crystal; space group; system; functional; remark; result
Mo; Im-3m, cubic; pair of boron and hydrogen interstitials, 108 atoms in the defect-free supercell; RPBE on rescaled r²SCAN geometries; not checked against measurements; maximum binding energy among the configurations examined (attraction positive) 0.082 eV
Cu(111) slab with a single Zr-for-Cu substitution at 4.1 Å depth; -; -; rev-vdW-DF2; -; "z(Zr) − z(top atoms of clean surface) -4.03 Å; Zr displacement from the ideal lattice site 0.12 Å; shortest Zr–Cu distance 2.60 Å; net Bader charge of Zr 1.35 e; greatest distance moved by a host atom 0.21 Å"
a-Ga-Zn-O (cation ratio Ga:Zn = 1:1); -; "O atom (bonded to 2 Ga and 1 Zn; 3.24 Å from the defect) at interstitial H (charge -1; as a hydroxyl; nearest metals Zn at 2.2 Å, Zn at 2.5 Å, Ga at 2.7 Å, Ga at 2.8 Å and Ga at 3.0 Å)"; HSE06 on r²SCAN geometries; "such values missed their lab check; a learned potential made the glass; metals trap two of the electrons; the sign means little, as η is near 1"; C_Q (e²qQ/h) of ¹⁷O 3.48 MHz
the aqueous oxidation of the Si-Sb bond of Si(OH)3-SbH2 (a cluster model of antimony-doped silicon) by H2O2; -; 3 further explicit waters, etchant at 1 mol/L, multistep oxidation; ωB97M-V/C-PCM//B3LYP-D4; this method missed its lab check; "Gibbs free energy barrier at 25 °C (largest rise from the reactants or any preceding minimum) 97.8 kJ mol⁻¹; log10 of the pseudo-first-order Eyring rate constant per bond in s⁻¹ at 25 °C and 1 mol/L etchant -4.3"